Simulation summary

[GFN1-xTB (tight binding)] SiGe3C6 (space group Cm): m_h* (harmonic average over directions) = 0.405 m_0, E_mix (ref. Si2C3 and Ge2C3, both Cm) = -11.04 meV atom⁻¹